r2SCAN predicts that infinite-layer CuO2Sr (temperature: 600 K) has a lattice thermal conductivity within one 100 nm grain (a) of 4.3 W/(m K), a lattice thermal conductivity within one 100 nm grain (b) of 4.3 W/(m K) and a lattice thermal conductivity within one 100 nm grain (c) of 2.4 W/(m K).
r2SCAN predicts that Ba2BiO6Sb [C2/m] (remark: without LO-TO splitting) has a highest zone-center phonon of 684 cm⁻¹.
r2SCAN+rVV10 predicts that Nb2Te3 [C2/m] has a mean on site force constant (Nb) of 162 N/m and a mean on site force constant (Te) of 141 N/m.
r2SCAN predicts that CuAu-type InMg has a rms displacement along one axis at 298 K (Mg) of 0.133 Å and a rms displacement along one axis at 298 K (In) of 0.122 Å.
HSE06 predicts that Si 2p3/2 core electrons in scottyite (BaCu2O7Si2) has a binding energy from the valence band top of 98.79 eV.
HSE06 + spin-orbit coupling gives S6Sb3Y [P2_1/m] a undoped carriers of each sign (900 K) of 1.2e+16 per cm³.
r2SCAN+rVV10 predicts that BaS5Sr4 [Immm] (temperature: 600 K) has a median free path (heat carriers) of 25 nm, a median speed (heat carriers) of 2.4 km/s and a median lifetime (heat carriers) of 8.6 ps.
r2SCAN and r2SCAN+rVV10 predicts that C2H3KN8O2 [P-1] has a static dielectric constant of 4.8.
r2SCAN predicts that CdGa4As4Se [R3m] has a refractive indices for light polarised (across c) of 3.313 and a refractive indices for light polarised (along c) of 3.278.
r2SCAN+rVV10 predicts that NdSBr [P21/c] has a mean on site force constant (Nd) of 133 N/m, a mean on site force constant (S) of 115 N/m and a mean on site force constant (Br) of 54 N/m.
r2SCAN+U predicts that InCrVF6 [P312] has a mean on site force constant (In) of 23 N/m, a mean on site force constant (Cr) of 444 N/m, a mean on site force constant (V) of 248 N/m and a mean on site force constant (F) of 119 N/m.
r2SCAN predicts that B6GaO18ScSr6 [R-3] (temperature: 600 K) has a cubic forces at classical thermal displacements percent of harmonic of 19, a four phonon percent of heat carrying phonons scattering of 12 and a tunnelling percent of conductivity of 35.
In experiments on Hg2O4S (P2/c), the refractive index is 2.21 (at 589 nm, greatest principal value). r2SCAN and r2SCAN+rVV10 predicts that Hg2O4S [P2/c] has an electronic permittivity of 3.86, an ionic permittivity of 7.48, a refractive index of 1.97, a birefringence of 0.382, a reflectance below the gap of 0.106 and an electronic polarisability of 13.4 Å³ per formula unit.
r2SCAN+rVV10 predicts that In2S5 [Cc] has a vibrational free energy (50 K) of 37 meV/atom, a vibrational free energy (100 K) of 32 meV/atom, a vibrational free energy (200 K) of 13 meV/atom, a vibrational free energy (298 K) of -16 meV/atom, a vibrational free energy (600 K) of -148 meV/atom and a vibrational free energy (1000 K) of -381 meV/atom.
r2SCAN + spin-orbit coupling gives hole-type charge carriers in Ba(OH)2·3H2O [Pnma] (remark: The holes are so heavy that they may hop rather than move in bands, which the calculation assumes) a Seebeck coefficient at 600 K (doping 1e+18 per cm³) of 826 μV/K, a Seebeck coefficient at 600 K (doping 1e+19 per cm³) of 628 μV/K, a Seebeck coefficient at 600 K (doping 1e+20 per cm³) of 430 μV/K and a Seebeck coefficient at 600 K (doping 1e+21 per cm³) of 232 μV/K.
r2SCAN + spin-orbit coupling gives BaBiNa [P-62m] (remark: The undoped crystal's own electrons and holes change the coefficient by 10 μV/K or more up to 10¹⁸ per cm³ at 600 K and up to 10¹⁹ at 900 K, and the second set's often at heavier doping and lower temperature too. Those values, of which some even have their sign reversed, hang on the gap, and on giving electrons and holes the same relaxation time. r2SCAN usually makes a gap too narrow. HSE06 gives these bands a gap of 0.47 eV) a undoped carriers of each sign (300 K) of 5.1e+13 per cm³, a undoped carriers of each sign (600 K) of 5.2e+16 per cm³ and a undoped carriers of each sign (900 K) of 9.4e+17 per cm³.